rev-vdW-DF2 run on loss of one H atom from adsorbed CH3CH2OH to the Mo(110) surface, leaving CH3CH2O* and H*, at a (CH3)3CN precoverage of 2.9 per nm², slab area 1.75 × 10⁻¹⁴ cm² per cell (remark: not checked against measurements) finished: surface reaction energy ΔE, each adsorbate in its own cell = -1.53 eV
HSE06-D3(BJ)//r2SCAN+rVV10 with a ωB97M-V cluster correction run on hydroxylated (0001) surface of α-quartz SiO2 with 9.7 geminal Si-OH groups per nm², etch step (*O)SiF3 + PF3(g) → *OPF2 + SiF4(g) (PF3 breaking the last Si-O back bond; once the site has reacted with 1 HF), simulation box with 1.44 nm² in-plane area (remark: not checked against measurements) finished: adsorption energy E_ads before reaction (negative = exothermic) = -0.19 eV, overall reaction energy (isolated reactants to isolated products) = 0.43 eV, reaction energy before product desorption (relative to isolated reactants) = 0.14 eV